DFT results

Ta7HfC8 (P2/m), neutral Ta vacancy (site 2 of 5), relative to the pure elements, supercell of 32 atoms; SevenNet-l3i5 (machine-learned potential); formation energy 4.04 eV